DFT results

HSE06 predicts that the B_C–P_Si complex in 4H-SiC (4H polytype, charge +1, spin 1/2, on the quasi-cubic site of C and the quasi-cubic site of Si, about C1 symmetry, nucleus: C with 4 Si at 1.87 to 1.89 Å, 3.14 Å from the atom with the most spin) has a smallest-magnitude principal component of the carbon-13 HFC tensor of -0.45 MHz, a middle principal component of the carbon-13 HFC tensor (ordered by magnitude) of -0.87 MHz, a largest-magnitude principal value of the ¹³C hyperfine tensor of 8.24 MHz and a core spin-polarisation contribution to the ¹³C Fermi contact term of -3.15 MHz.
r2SCAN on r2SCAN+rVV10 geometries gives intact adsorbed HfCl4 on Ge(100)-(2×1) slab with one OH at the same end of every dimer in a row and one H at the opposite end (at a coverage of 0.78/nm²) (remark: at best metastable, as a reacted form is lower) an E_vac(with adsorbate) − E_vac(without adsorbate) of 1.18 eV.
HSE06 ΔSCF on r2SCAN geometries predicts that a Ga atom (neighbours O at 1.84, 1.89 and 1.90 Å; H at 1.62 Å; nearest metal Ga at 3.01 Å; 1.62 Å from the defect) at an O vacancy holding two H (charge +2; as one H on metal and a hydroxyl; the missing O was bonded to 1 In, 2 Ga and 1 Zn; nearest metals Ga at 1.8 Å, Ga at 2.3 Å, In at 2.4 Å, Zn at 2.8 Å and Ga at 3.4 Å) in amorphous oxide with a metal composition of In:Ga:Zn = 2:3:1 (remark: not checked against measurements; a learned potential made the glass; without the cell's charged background, about 0.2 eV higher per unit of positive charge) has an EB(Ga 2p) − ⟨EB(Ga 2p, defect-free film)⟩ of -0.06 eV.
r2SCAN predicts that a Ga atom (with a share of the trapped electrons; neighbours O at 1.85, 1.90 and 1.96 Å; nearest metal In at 2.70 Å; 1.51 Å from the defect) at an O vacancy (charge 0; the missing O was bonded to 1 In and 2 Ga; nearest metals Ga at 1.5 Å, In at 1.9 Å, Ga at 2.4 Å, In at 3.2 Å and Ga at 3.6 Å) in amorphous In-Ga oxide (In:Ga = 1:2) (remark: a learned potential made the glass) has an increase in s-electron count within the atomic sphere relative to the same atom without the defect of 0.07.
transition-state theory on r2SCAN+rVV10 predicts that the reaction CH3* + H* → CH4(g) (recombinative desorption) at two top atoms that face each other across a trough (In-CH3 and Sb-H) on otherwise clean InSb(110) (1.80 nm² cell) (remark: this method missed its lab check on barriers) has a log10 of k in 1/s for the activated step at a temperature of 300 °C of 5.1, a log10 of k in 1/s for the activated step at a temperature of 400 °C of 6.1 and a log10 of k in 1/s for the activated step at a temperature of 500 °C of 6.9.
r2SCAN+rVV10//rev-vdW-DF2 gives Al(CH3)3* → Al(CH3)2* + CH3* on Rh(211) precovered with 5.6 Cl atoms/nm² (slab cell with a surface area of 1.07 nm²) (remark: the same calculation in rev-vdW-DF2 missed its lab check on clean surfaces' barriers; a bond is so stretched that an adsorbate may be little more than its pieces; an adsorbed state may be short-lived; it may split as it lands; the saddle has no imaginary mode on a rigid slab; the layer rearranges into a higher form than its reference, and a lower one may exist; the slab's lower magnetic state isn't used) an activation barrier relative to the adsorbed reactant of 0.06 eV.
ωB97M-V/C-PCM//B3LYP-D4 gives Si(OH)2F–OSi(OH)3 + H2O (aqueous Si–O cleavage, SiO2 cluster model) (associative mechanism, in pure water, 6 extra water molecules treated explicitly) (remark: this method missed its lab check) a Gibbs free energy barrier at 25 °C (largest rise from the reactants or any preceding minimum) of 48.8 kJ mol⁻¹ and a log10 of the per-bond transition state theory rate in s⁻¹ at 25 °C in pure H2O of 4.2.
optB88-vdW//rev-vdW-DF2 gives CH3C(C)(CH3)NH2 adsorbed on the W(110) surface (remark: the same calculation in rev-vdW-DF2 missed its lab check) a formation energy relative to CH4(g), NH3(g) and H2(g) of 1.31 eV.
PBEsol ΔSCF on r2SCAN+rVV10 geometries predicts that a surface O atom (bonded to 3 Hf, and to Ga of the adsorbate; 1.4 Å below the adsorbate-free surface's top heavy atom) beside the adsorbed product of the step O-H* + Ga(NMe2)3 → O-Ga(NMe2)2* + HNMe2 on monoclinic HfO2(-111) hydroxylated to 2.3 bridged and 2.3 terminal OH groups/nm² (at a coverage of 0.76/nm²) (remark: its lab check passed, but had no case like this; the product may have lower forms) has an O 1s binding energy (referenced to the vacuum level of the adsorbate-free surface, calibrated to one measured line) of 535.36 eV and an oxygen 1s core-electron binding energy shift (ΔCEBE) from the same level in the substrate of 0.01 eV.
LAK on r2SCAN geometries predicts that an In atom (bonded to 6 O at 2.10 to 2.47 Å) in amorphous oxide with a metal composition of In:Ga:Zn = 1:4:1 (defect-free, melt-quenched sample 8) (remark: such values missed their lab check, which had only other elements; a learned potential made the glass) has an indium-115 quadrupolar coupling C_Q of 159 MHz.
r2SCAN gives B_i in Ti2N [P4_2/mnm] (ground-state configuration, B adjacent to 6 Ti and 2 N) a B vibrational energy ħω (lowest of three modes, frozen host lattice) of 54 meV, a second-lowest of the three local vibrational mode energies of B (host atoms fixed) of 77 meV and a highest vibrational mode energy ħω of B (host atoms fixed) of 99 meV.
HSE06 gives C on O's site next to Ga on Zr's site in monoclinic ZrO2 [P21/c] (charge +2, spin 1/2, on the O site with 3 Zr at a mean 2.09 Å, about C1 symmetry) a total spin-up minus spin-down population of the C atoms of 0.48 electrons, a total spin-up minus spin-down population of the Ga atoms of 0.03 electrons, a total spin-up minus spin-down population of the O atoms of 0.29 electrons and a total spin-up minus spin-down population of the Zr atoms of 0.20 electrons.